Computed values

crystal  space group  system  theory  ionization energy [eV]
AgFeKF6 (100)  No. 5  5.9 Å thick film  DFT-PBEsol  6.90
BiSrNa  -  slab model of the (10-10) surface, ≈7-Å-thick layer, indices in the ordered crystal's lattice basis  EV93  2.81